First-principles data

PET-OMat-S (machine-learned potential) predicts that trigonal Zr3Ta2AlC2 in P3m1 has a volume of 16.7 Å³ per atom. PBEsol predicts that tetragonal Ta2WMo5 in I4/mmm has an elastic constant C33 of 472.0 GPa, an elastic constant C44 of 105.8 GPa, a Poisson's ratio (Hill average) of 0.304, a longitudinal speed of sound in a polycrystal of 5.670 km/s, a transverse speed of sound in a polycrystal of 3.009 km/s and an elastic Debye temperature of 398.5 K. In the lab, unstrained Nb2O5 (phase not stated) shows an electron mass of 3 m_e (density-of-states). PBEsol predicts that M-Nb2O5 in I4/mmm (+1% uniaxial strain along [110]) has a mean electron effective mass of 0.50 electron masses. r²SCAN gives tetragonal Cr3Rh4 in I4/mmm (under biaxial strain of +1.5% in the (001) plane) a volume of 13.0 Å³ per atom. PBEsol predicts that tetragonal FePb2TaO6 in I4/m (remark: not the ground state; doubtful: the gap is so narrow that the bands may be inverted) has a hole mass (harmonic mean over directions) of 0.786 m_e. HSE06 predicts that Mg6S5Se in C2/m has a lattice constant a of 6.409 Å, a lattice constant b of 11.10 Å, a lattice constant c of 6.407 Å, a density of 2.975 g/cm³, a mean distance to the nearest neighbour of 2.578 Å and a β of the conventional cell of 109.5 °. PBEsol gives tetragonal Zr6FeNi in I4/mmm a density of states within about 0.2 eV of the Fermi level of 1.012 states/eV per atom, a spin polarisation near the Fermi level of -1.92 % and a largest spin moment on one atom of 0.539 μB. PET-OMAD-S (machine-learned potential) predicts that triclinic La4Y2Ge3Se3 in P-1 has a shear modulus (Hill average) of 23.20 GPa, a Young's modulus (Hill average) of 61.60 GPa, an energy relative to the C2/m order of -0.273 meV/atom, a Poisson's ratio (Hill average) of 0.327, a longitudinal speed of sound in a polycrystal of 3.885 km/s and a transverse speed of sound in a polycrystal of 1.968 km/s. WC gives cubic BaZrIrAl in F-43m (remark: doubtful: the cell is unstable against strain in DFT) an elastic constant C11 of 140.7 GPa, an elastic constant C12 of 87.76 GPa and an elastic constant C44 of -19.48 GPa. r²SCAN gives orthorhombic In3BAs4 in Amm2 a computed band gap of 0.00 eV. LDA gives triclinic C6H8S4 in P1 (external pressure of 4 GPa) a mean electron effective mass of 2.46 electron masses. HSE06 gives tetragonal SbB4N5 in I-4 a volume of 7.6 Å³ per atom. HSE12s predicts that monoclinic Mo5Ni in C2/m has a density of states within about 0.2 eV of the Fermi level of 0.568 states/eV per atom. HSE06 gives monoclinic Cu2SO3 in P21/c a computed smallest direct gap of 3.416 eV. vdW-DF-C09 gives tetragonal Ca7Bi3O2 in I4/mmm (keeping the Sr7Bi3O2 lattice) a computed band gap of 0.00 eV. r²SCAN gives cubic MoFe3 in Pm-3m (remark: doubtful) a bulk modulus of 214 GPa.